Calculated properties

Within hybrid DFT (HSE06), Cd2PbP2 (P-3m1, no. 164) is found to have a computed band gap Eg of 0.43 eV.